baddeleyite (ZrO2), Bi-for-Zr substitution, net spin 1 μB at charge 0 and 0 μB at charge -1 | HISS (remark: one charge is never the lowest (negative U); the host also self-traps holes; such values missed their lab check) | full width at half maximum of the emission band at 0 K for hole capture at charge -1: 0.56 eV
layered hexagonal GaN alloyed with Zn and Hf (16.7% and 16.7% of the cation sublattice, respectively), flat layers imposed, clamped to the wurtzite phase's (0001) plane at 0% biaxial strain, one quasi-random Ga32Zn8Hf8N48 cell | DFT (LDA) (remark: not checked against measurements) | energy relative to the wz film: 370.9 meV per formula unit
W self-diffusion along the Σ5 (001) twist grain boundary in bcc W | DFT-PBEsol (remark: the same calculation in r2SCAN missed its lab check) | W vacancy formation energy: 1.87 eV | self-interstitial formation energy E_f^SIA of W: 1.91 eV
amorphous 1:2:1 indium-gallium-zinc oxide, O atom (bonded to 2 Ga and 1 Zn; 3.03 Å from the defect) at an O vacancy holding one H (charge +1; as H on metal; the missing O was bonded to 1 In, 1 Ga and 1 Zn; nearest metals Zn at 2.0 Å, Ga at 2.0 Å, In at 2.9 Å, Ga at 3.1 Å and Ga at 3.2 Å) | DFT-r2SCAN (remark: not checked against measurements; a learned potential made the glass; without the cell's charged background, about 0.2 eV higher per unit of positive charge; with the core hole its sign may differ) | initial-state O 1s core-level binding energy shift relative to the O average in the defect-free film: 0.28 eV | initial-state O 1s core-level binding energy shift relative to the same atom in the defect-free structure: 0.13 eV
subsurface O interstitial at the Si-terminated ZrSi2(021) surface, axes c < a < b, the most weakly bound atom of an adsorbed layer of 4.9 O atoms/nm² (3 per cell), with the others left on the surface, most stable site up to 2.58 Å deep | r2SCAN+rVV10 on rescaled rev-vdW-DF2 geometries (remark: the same calculation in rev-vdW-DF2 missed its lab check on pure metals) | ΔE vs. O(ads): 1.04 eV
α-cristobalite SiO2(101) slab with a surface F density of 4.9 atoms/nm², C atom (bonded to 3 H and N; one of 8 alike) of intact adsorbed Sn(NMe2)4, coverage 0.61 per nm² | HSE06 ΔSCF on r2SCAN+rVV10 geometries (remark: not checked against measurements) | C 1s core-level shift relative to C bonded to 3 H and N in gas-phase Sn(NMe2)4: 0.83 eV
bare Al(111) substrate, ordered monolayer of the phosphonic acid C8H19O3P (R-PO(OH)2 → RPO3* + H2, R = octyl), 4.15 molecules per nm², 2 per cell | r2SCAN+rVV10 on rev-vdW-DF2 geometries (remark: not checked against measurements; a thicker slab binds a little more weakly) | grafting energy per molecule from the vapour onto the ungrafted surface (favourable when negative): -3.91 eV
neutral Ge–S bond hydrolysis in GeH2(OH)–SGeH3 (GeS2 cluster model) in water, 3 further explicit waters, in pure water, associative path | ωB97M-V/SMD//B3LYP-D4 (remark: this method missed its lab check; the change with temperature is unreliable; rough, as its top isn't a saddle) | lg(k/s⁻¹) per bond from Eyring theory in pure H2O at 80 °C: -2.3 | lg(k/s⁻¹) per bond from Eyring theory in pure H2O at 160 °C: -1.1